DFT results

wurtzite GaN with Li on 4.17% of the cation sites and Zr on 8.33% of the cation sites, stress-free, one quasi-random Ga42Zr4Li2N48 cell by HSE06 on r2SCAN+rVV10 geometries (remark: this method missed its lab check) -> computed bandgap (counting any defect levels) 2.82 eV